Calculated properties

Calculations on As_Si substitutional impurity at the TiSi(010)∥Si(110) interface (1.59×10¹⁴ per cm²) with HSE06 hybrid DFT (remark: the contact is strongly strained; an idealized interface; the same calculation in r2SCAN failed its lab check) yield a substitutional impurity energy in the bulk of the silicon, referenced to the principal interfacial site of 1.21 eV, an energy for Si-site substitution in the third atomic layer of Si with respect to the main interfacial site of 0.94 eV, an energy change on moving the impurity from the main interface site to a substitutional site in the first silicon atomic layer of 0.00 eV and an energy at the Si site in bulk TiSi relative to the main interface site of 0.88 eV.

Calculations on As_Ge substitutional impurity at the NiGe(101)∥Ge(111) interface (1.79×10¹⁴ per cm²) with r2SCAN meta-GGA (remark: a lone dopant may differ; an idealized interface; this method failed its lab check) yield an energy at the Ge site in bulk NiGe relative to the main interface site of 0.58 eV.

Calculations on substitutional Pt on the Ni site at the NiSi(212)/Si(001) interface (1.69×10¹⁴ per cm²) with HSE06 hybrid DFT (remark: the contact is strongly strained; an idealized interface; the same calculation in r2SCAN failed its lab check) yield an energy difference ΔE (Ni site in the 2nd NiSi atomic plane minus main interfacial site) of 0.00 eV, an E_rel (replacing Ni, NiSi atomic layer 3, ref. main interface site) of 0.09 eV and an energy at the Ni site in bulk NiSi relative to the main interface site of 0.21 eV.

Calculations on Ga in place of Al or In at the interface of In0.5Al0.5As on InP(001) (1.43×10¹⁴ per cm²) with HSE06 hybrid DFT yield an energy at the In site in bulk InP relative to the main interface site of 0.03 eV, an E_rel (replacing In, InP atomic layer 3, ref. main interface site) of 0.00 eV, a relative energy when substituting for In in the first InP atomic layer (main interface site = 0) of 0.01 eV and an energy at the Al site in bulk In₀.₅Al₀.₅As relative to the main interface site of 0.05 eV.

With HSE06 hybrid DFT, we obtain for substitutional Ge on the Si site at the GaP/Si(001) interface (1.69×10¹⁴ per cm²) a substitutional impurity energy in the bulk of the silicon, referenced to the principal interfacial site of 0.03 eV, an energy for Si-site substitution in the third atomic layer of Si with respect to the main interfacial site of 0.04 eV and an energy at the substitutional site in the second Si atomic layer relative to the main interface site of 0.00 eV.

With r2SCAN meta-GGA, we obtain for In_Si substitutional impurity at the MoSi₂(110)∥Si(111) interface (1.95×10¹⁴ per cm²) (remark: the contact is strongly strained; an idealized interface; this method failed its lab check) an energy at the Si site in bulk MoSi₂ relative to the main interface site of 2.50 eV.

With r2SCAN meta-GGA, we obtain for Zn replacing Ge or Si at the interface between Si₀.₇₅Ge₀.₂₅ and the Si(110) substrate (1.19×10¹⁴ per cm²) (remark: the alloy is an ordered stand-in) a substitutional impurity energy in the bulk of the silicon, referenced to the principal interfacial site of 0.21 eV, an energy on the substitutional site in the fifth atomic layer of Si relative to the main interface site of 0.21 eV, an energy for Si-site substitution in the third atomic layer of Si with respect to the main interfacial site of 0.20 eV, an energy change on moving the impurity from the main interface site to a substitutional site in the first silicon atomic layer of 0.08 eV, a relative energy when substituting for Si in the first Si₀.₇₅Ge₀.₂₅ atomic layer (main interface site = 0) of 0.03 eV and an energy difference ΔE (Si site in the 2nd Si₀.₇₅Ge₀.₂₅ atomic plane minus main interfacial site) of 0.00 eV.

Calculations on the Ge/Si(110) heterojunction with Li incorporated interstitially at the interface (1.59×10¹⁴ per cm²) with r2SCAN meta-GGA yield an energy of the interstitial configuration in the interior of silicon, measured from the primary interface site of 0.06 eV, an interfacial interstitial energy relative to the main interface site of 0.00 eV and an energy of the interstitial configuration in the interior of germanium, measured from the primary interface site of -0.01 eV.

Calculations on Se occupying the Si site at the SiO₂/Si(001) boundary, graded model (1.69×10¹⁴ per cm²) with HSE06 hybrid DFT (remark: another sort of site lies lower; energies inside the oxide are probably several eV too high; a lone dopant may differ; an idealized interface; this method failed its lab check) yield a substitutional impurity energy in the bulk of the silicon, referenced to the principal interfacial site of 1.00 eV, an energy change on moving the impurity from the main interface site to a substitutional site in the first silicon atomic layer of 0.00 eV, an interface O-site substitution energy relative to the main interface site of -1.11 eV and an energy at the Si site in bulk SiO₂ relative to the main interface site of 7.95 eV.

With HSE06 hybrid DFT, we obtain for B in place of Si at the interface of PdSi(001) on Si(111) (1.3×10¹⁴ per cm²) (remark: an idealized interface; the same calculation in r2SCAN failed its lab check) a substitutional impurity energy in the bulk of the silicon, referenced to the principal interfacial site of 0.65 eV, an energy for Si-site substitution in the third atomic layer of Si with respect to the main interfacial site of 0.22 eV, an energy at the substitutional site in the second Si atomic layer relative to the main interface site of 0.00 eV, an energy change on moving the impurity from the main interface site to a substitutional site in the first silicon atomic layer of -0.02 eV and an energy at the Si site in bulk PdSi relative to the main interface site of 1.21 eV.

With r2SCAN meta-GGA, we obtain for carbon replacing silicon at the interface between NiSi₂(001) and Si(001) (1.69×10¹⁴ per cm²) (remark: another sort of site lies lower; an idealized interface; this method failed its lab check) a substitutional impurity energy in the bulk of the silicon, referenced to the principal interfacial site of 0.02 eV, an E(Si site, 7th Si atomic layer) − E(main interface site) of -0.03 eV, an energy for Si-site substitution in the third atomic layer of Si with respect to the main interfacial site of 0.00 eV, an energy at the substitutional site in the second Si atomic layer relative to the main interface site of 0.36 eV, an energy change on moving the impurity from the main interface site to a substitutional site in the first silicon atomic layer of 0.64 eV and an energy at the Ni site in bulk NiSi₂ relative to the main interface site of 1.93 eV.

Calculations on substitutional Bi on the Si site at the C54-TiSi₂(010)/Si(001) interface (1.35×10¹⁴ per cm²) with r2SCAN meta-GGA (remark: the contact is strongly strained; an idealized interface; this method failed its lab check) yield a relative substitution energy, Si site, C54-TiSi₂ bulk, vs. main interface site of 1.17 eV.

Calculations on B replacing Ge or Si at the interface between Ge and the Si(110) substrate (1.59×10¹⁴ per cm²) with r2SCAN meta-GGA yield an energy at the substitutional site in the second Ge atomic layer relative to the main interface site of 0.00 eV and a substitutional impurity energy in the bulk of the germanium, referenced to the principal interfacial site of -0.13 eV.

Calculations on Fe as an interstitial at the interface of SiO2 on Si(001), abrupt model (1.69×10¹⁴ per cm²) with HSE06 hybrid DFT (remark: energies inside the oxide are probably several eV too high; an idealized interface; this method failed its lab check) yield an energy of the interstitial configuration in the interior of silicon, measured from the primary interface site of -0.17 eV, an interfacial interstitial energy relative to the main interface site of 0.00 eV and an energy change on moving from the main interface site to an interstitial site in the interior of SiO₂ of 1.91 eV.

With HSE06 hybrid DFT, we obtain for interstitial Cl at the Si₀.₅Ge₀.₅/Si(111) interface (1.95×10¹⁴ per cm²) (remark: the alloy is an ordered stand-in) an energy of the interstitial configuration in the interior of silicon, measured from the primary interface site of 0.23 eV, an interfacial interstitial energy relative to the main interface site of 0.00 eV and an energy change on moving from the main interface site to an interstitial site in the interior of Si₀.₅Ge₀.₅ of -0.03 eV.

With HSE06 hybrid DFT, we obtain for substitutional Co on the W site at the WSi₂(110)/Si(001) interface (1.12×10¹⁴ per cm²) (remark: another sort of site lies lower; an idealized interface; the same calculation in r2SCAN failed its lab check) an interfacial interstitial energy relative to the main interface site of -0.36 eV and an energy difference ΔE (W site in the 2nd WSi₂ atomic plane minus main interfacial site) of 0.00 eV.